Computed values

NbVO5 (Cm), (010) surface, 5.6 Å film; LDA; ionization potential (IP) 6.76 eV
ZrSnS4 (#10), 2D slab, 4-layer; PBE+D3(BJ); ionization potential (IP) 6.45 eV
c-BN, (110)-oriented surface, 7.7 Å thin film; WC; ionization potential (IP) 6.74 eV
wurtzite AlAs (P63mc), (11-20) surface, 4.0 Å film; PBEsol; ionization potential (IP) 5.75 eV [measured: AlAs (F-43m): ionisation energy 6 eV]
Al2TeSe, point defect Bi(Se) in a sheet, 1-in-12 replacement; HSE06 (remark: doubtful); ionization potential (IP) 5.71 eV
Zn2AsI (#156), (11-20)-oriented surface, 8.3 Å thin film; PBE; ionization potential (IP) 5.15 eV
GeSi5 (#156), (11-20)-oriented surface, H-passivated thin film, t = 7.8 Å; PBE0@PBE; ionization potential (IP) 5.44 eV
P2S3 (#2), 2D slab, 2-layer; PBE+D3(BJ); ionization potential (IP) 5.52 eV
Ga6Te2SeS3, 2D slab; r2SCAN (remark: doubtful); ionization potential (IP) 6.02 eV
InAs, thin film exposing the (10-10) face, approximately 8 Å thick, with Sb on the outermost As sites; HSE06@PBE; ionization potential (IP) 4.52 eV
chalcopyrite CuAlS2, (110)-oriented surface, 7.6 Å thin film; PW91+U; ionization potential (IP) 6.15 eV
hexagonal CdTe, (10-10)-oriented surface, 12.1 Å thin film; PBEsol; ionization potential (IP) 5.37 eV [measured: CdTe (phase not stated): ionisation energy 5.78 eV (photothreshold)]